Calculated properties

Ru substituting for one Ni atom at a depth of 4.2 Å in Al/Ni-terminated NiAl(110) by rev-vdW-DF2 (remark: this method missed its lab check on pure metals) => substitution energy (Ru taken from solid Ru, Ni returned to ferromagnetic solid Ni) 0.02 eV
bare Mo(110), reaction MoCl5 → MoCl4* + Cl* (dissociative adsorption), 1.12 nm² cell by rev-vdW-DF2//r²SCAN+rVV10 (remark: not checked against measurements; other bonds change too) => reaction energy (from the separated reactants to the product) -7.17 eV
gas-phase reaction Pd(PF3)2 → Pd(PF3) + PF3 by PBE0-D3(BJ) => Pd-P distance to the leaving ligand in the reactant 2.209 Å, total Wiberg-Mayer bond order to the leaving ligand 0.67, relaxed force constant of the bond that breaks 163 N/m, Bader charge on the leaving ligand in the reactant 0.06 e, electronic dissociation energy to unrelaxed fragments 142 kJ/mol
N₂ on the mixed aluminum/rhodium-terminated RhAl (110) surface by RPBE//rev-vdW-DF2 (remark: the same calculation in rev-vdW-DF2 missed its lab check) => adsorption energy (negative if bound) -0.16 eV, formation energy (against NH3(g) and H2(g)) 1.45 eV
α-cristobalite SiO2(101) with 4.9 single silanols per nm², C atom (in C8H19N2OW; bonded to 3 H and C; one of 6 alike) of the adsorbed product of the step O-W(NtBu)2(NMe2)* + H2O → O-W(NtBu)2(OH)* + HNMe2 (earlier: W(NtBu)2(NMe2)2 binds at O-H and loses NMe2 as HNMe2), coverage 0.61 per nm² by HSE06 ΔSCF on r²SCAN+rVV10 geometries (remark: its lab check passed, but had no case like this; the product may have lower forms) => core-level C 1s binding energy (from the vacuum level of the adsorbate-free surface, calibrated to one measured line) 289.97 eV
C (Fd-3m), Se on C's site by HSE06 => emission width at 300 K (hole capture at charge +1) 0.60 eV
H interstitial in amorphous In-Ga-Zn-O (In:Ga:Zn = 1:1:4), Fermi energy at EC, chemical potential set by ½H₂ by HSE06 (remark: a learned potential made the glass; not checked against measurements; some of its traps are shallow in r2SCAN, and may ionise in a larger cell) => standard deviation over sites of the formation energy (charge -1) 0.44 eV
monoclinic HfO2 (P21/c), interstitial Fe, charge +1, spin 3/2, about Ci symmetry, nucleus: O with 1 Fe at 2.01 Å and 3 Hf at 2.09 to 2.18 Å, 2.01 Å from the atom with the most spin, mean of 2 alike by PBEsol on HSE06 geometries => isotropic ¹⁷O hyperfine coupling a -9.26 MHz, axial ¹⁷O hyperfine coupling b (A∥ = a + 2b) -2.01 MHz, net spin on the atom (in its Voronoi cell) 0.060 electrons
Si–Sn bond cleavage in SiH₃-SnH₃ (a cluster model of SiGeSn) by F⁻ in aqueous solution, 3 additional explicit H₂O, etchant at 1 mol L⁻¹, associative reaction path by LC-ωPBE-D3(BJ)/SMD//B3LYP-D4 (remark: this method missed its lab check) => Gibbs energy of the product complex relative to the separated reactants (25 °C) -5.9 kJ/mol
non-crystalline In–Ga–Zn oxide with [In]:[Ga]:[Zn] = 3:1:1, Zn atom (neighbours O at 1.91, 1.94 and 2.01 Å; H at 1.70 Å; nearest metal Zn at 2.97 Å; 1.7 Å from the defect) at interstitial H (charge -1; as H on metal; nearest metals Zn at 1.7 Å, In at 1.9 Å, Zn at 2.3 Å, In at 2.7 Å and In at 3.3 Å) by HSE06 on r²SCAN geometries (remark: such values missed their lab check; a learned potential made the glass; usually not the lowest form at this charge; includes a lasting rearrangement of the glass) => quadrupole coupling C_Q of ⁶⁷Zn -21.9 MHz, field-gradient asymmetry η 0.78
isolated neutral O–Hg diatomic system, lowest state found, E(AB) − E(A) − E(B) by scalar-relativistic PBE0 (remark: not checked against measurements) => interaction energy (1.8 Å apart) 0.116 eV, interaction energy (2 Å apart) -0.303 eV
clean (100)-oriented TiN surface, surface Ti atom (bonded to 5 N, and to O of the adsorbate; 0.1 Å below the adsorbate-free surface's top heavy atom) beside intact adsorbed BuOH, surface coverage 0.86 nm⁻² by r²SCAN+rVV10 => shortest bond length Ti-N 2.06 Å, longest bond length Ti-N 2.15 Å, bond length Ti-O (to the adsorbate) 2.28 Å
single Ru adatom on Ru(0001) under 3% biaxial compressive strain by r²SCAN+rVV10 (remark: functionals disagree on its spin) => distance to the nearest Ru atom (at its lowest site) 2.42 Å, height above the clean surface's outermost atom (at its lowest site) 1.88 Å, Bader charge (at its lowest site) 0.04 e, magnitude of its Hirshfeld spin moment (at its lowest site) 1.69 μB, energy in the hcp hollow less that in the fcc hollow -0.265 eV
amorphous Ta₂O₅ surface with an OH density of 4.7 nm⁻², reaction O-H* + HfCp(OMe)3 → O-Hf(OMe)3* + CpH (HfCp(OMe)3 = (cyclopentadienyl)trimethoxohafnium), 1.27 nm² supercell by rev-vdW-DF2//r²SCAN+rVV10 (remark: r2SCAN+rVV10 missed its lab check on barriers; one patch of a glass that a learned potential made; the slab has a lower form) => transition-state energy (relative to the separated reactants) -0.99 eV
phosphorus adatom on a free-standing trigonal-prismatic (2H) WSe₂ monolayer by rev-vdW-DF2 => most stable charge with Fermi level in mid gap 0.00 e
gaseous MoO2(OMe)2⁺, doublet, cation of: dimethoxodioxomolybdenum by ωB97X-D3(BJ) => Hirshfeld charge on the Mo atom 1.15 e, least positive Hirshfeld charge on one lone O on the central Mo -0.20 e, most positive Hirshfeld charge on one lone O on the central Mo -0.11 e, Hirshfeld charge on each methoxo ligand 0.08 e, Hirshfeld spin population on the Mo atom -0.06, lowest Hirshfeld spin population on one lone O on the central Mo 0.15
wurtzite AlN, (0001) film at +3% biaxial strain by r²SCAN+rVV10 (remark: not checked against measurements) => longitudinal sound speed along c at open circuit 10.47 km/s
polar orthorhombic (Pca21) ZrO2 with Sc on 6.25% of the cation sites and compensating vacancies on 1.56% of the O sites, (111) film at -2% biaxial strain, one quasi-random Zr30Sc2O63 cell, lowest unconstrained path found for polarization reversal in 32 formula units by HSE06 on r²SCAN+rVV10 geometries => computed band gap (at the transition state) 5.30 eV
amorphous Si3N4 with 4.3 NH2 and 4.3 NH per nm², etch step (*N)2(*NH)Si(NH2) + HF(g) → (*N)2SiF(NH2)···*NH2 (HF adding across the Si-N back bond (to *NH), with a neighbouring group of the surface as the proton's relay), at the Si that starts bonded to N at 1.71, N at 1.71, N at 1.81 and N at 1.85 Å, 1.16 nm² cell by r²SCAN+rVV10 (remark: one patch of a glass that a learned potential made; one site of one small amorphous model; the surface is metastable, as it has a lower form) => computed gap of the thin slab with its surface states (before the step) 3.74 eV
transition state of the gas-phase protolysis Ru(CH3)Cp(CO)2 + HI → RuCpI(CO)2 + CH4, singlet-state reaction by ωB97X-D3(BJ) => magnitude of the imaginary frequency 1241 cm-1, Ru-H distance (additional bond between the two reactants) 1.99 Å, Ru-H Mayer bond order (additional bond between the two reactants) 0.17, total Hirshfeld charge on the first reactant's atoms 0.38 e
SiO2 on Si(110) (model 2), Si atom (bonded to 4 O at 1.61 to 1.63 Å; 0.4 Å into the amorphous SiO2 from the interface) in a stack by r²SCAN ΔSCF on HSE06 geometries (remark: atoms' shifts narrowly missed their lab check; one small model of the interface; the frozen core made Si's shifts 12% too large in test molecules; includes this model's interface dipole) => core-level Si 2p binding-energy shift (relative to the mean line inside the Si) 3.75 eV
Si (Fd-3m) with Al on 0.781% of the Si sites (3.9×10²⁰ cm⁻³), periodic array of neutral dopants, at the undoped r2SCAN lattice, no spin-orbit coupling by HSE06 on r²SCAN geometries (remark: not checked against measurements) => Fermi level below the valence band edge (undoped host with as many holes in jellium) 0.165 eV
gas-phase dissociative ionization e⁻ + SiMe3(NC4H8) → SiMe2(NC4H8)⁺ + CH3 + 2 e⁻, ligand: pyrrolidino by CCSD(T)//ωB97X-D3(BJ) (remark: not checked against measurements) => thermochemical threshold energy at 0 K 9.17 eV
gas-phase dissociation Sn(iPr)(NMe2)3⁻ → Sn(NMe2)3⁻ + iPr by ωB97M-V//ωB97X-D3(BJ) (remark: not checked against measurements) => dissociation energy at 0 K 0.12 eV
OH-terminated amorphous Al₂O₃ (7.2 OH nm⁻²), Cl atom (bonded to Ge; Cl-Ge 2.23 Å) of intact adsorbed GeCl4, surface coverage 0.90 nm⁻² by HSE06 ΔSCF on r²SCAN+rVV10 geometries (remark: not checked against measurements; one small patch, and a learned potential made the glass; the surface is metastable, as it has a lower form; a bond of the surface opens) => core-level Cl 2p3/2 binding-energy shift (relative to Cl bonded to Ge in gaseous GeCl4) -2.76 eV
amorphous InGaZnO₄ cooled from the melt at 3 K/ps, O atom (neighbours In at 2.06 Å (which has 6 O), In at 2.09 Å (5 O), In at 2.13 Å (6 O)), defect-free, melt-quenched sample 4, broadened by 1 eV, energy scale aligned to the experimental peak of ZnO by r²SCAN with a full core hole (remark: not checked against measurements; a learned potential made the glass) => peak cross-section of the O K-edge absorption (1st of 3 peaks) 0.85 Mb, peak cross-section of the O K-edge absorption (2nd of 3 peaks) 0.84 Mb, peak cross-section of the O K-edge absorption (3rd of 3 peaks) 0.44 Mb
amorphous SiO2 with one OH group to six Si (modelled as Si36O75H6), one H2O molecule, at one cell's lowest site, centred 2.45 Å from the nearest atom of the undisturbed glass, closest contact O to H 1.73 Å, at rest by r²SCAN+rVV10 (remark: the glass is a bond-switching model) => harmonic wavenumber of the guest with the glass held still (highest mode) 3770 cm-1, harmonic wavenumber of the guest with the glass held still (2nd highest mode) 3690 cm-1, harmonic wavenumber of the guest with the glass held still (3rd highest mode) 1620 cm-1, harmonic wavenumber of the guest with the glass held still (4th highest mode) 530 cm-1, harmonic wavenumber of the guest with the glass held still (5th highest mode) 460 cm-1, harmonic wavenumber of the guest with the glass held still (6th highest mode) 290 cm-1
a-InGaO (In:Ga = 1:1), O atom (neighbours In at 2.17 Å (which has 5 O), In at 2.20 Å (5 O), In at 2.31 Å (7 O), In at 2.33 Å (6 O); 3.06 Å from the defect) at an O vacancy (charge +1; the missing O was bonded to 3 In and 1 Ga; nearest metals In at 2.1 Å, In at 2.2 Å, In at 2.5 Å, Ga at 3.2 Å and Ga at 3.2 Å) by LAK on r²SCAN geometries (remark: a learned potential made the glass; this form is never the stable one in HSE06) => net s spin on the atom (in its PAW sphere) 0.005 electrons, net p spin on the atom (in its PAW sphere) 0.035 electrons
Σ33 (714)[11-2] STGB in CsCl-type IrAl by r2SCAN => radius of the largest interstitial hole, to the nearest nucleus 2.22 Å
MgO, Al–H complex (Al_Mg–Hᵢ), charge 0, atom: O with 1 Al at 1.79 Å and 4 Mg at 2.00 to 2.26 Å, 1.8 Å from the defect by r2SCAN => Bader charge of O (ground state) -1.67 e, change in the Bader charge of O (from the perfect crystal) 0.00 e
bare monoclinic ZrO2(-111), surface Zr atom (bonded to 6 O, and to N of the adsorbate; 1.0 Å below the adsorbate-free surface's top heavy atom; one of 3 alike) beside the adsorbed product of the step Hf(NEtMe)4 → Hf(NEtMe)3* + NEtMe*, coverage 0.75 per nm² by HSE06 ΔSCF on r²SCAN+rVV10 geometries (remark: its lab check passed, but had no case like this; its calibration, in a metal, may not carry over; the product may have lower forms; less sure for a transition metal in a compound) => core-level Zr 3d5/2 binding energy (from the vacuum level of the adsorbate-free surface, calibrated to one measured line) 186.69 eV
ZrN (Fm-3m), randomly placed O atoms on N sites, 5.8 per 100 lattice sites, or 12% of the N sites by PBEsol => density of states at the Fermi level 0.31 states/(eV atom)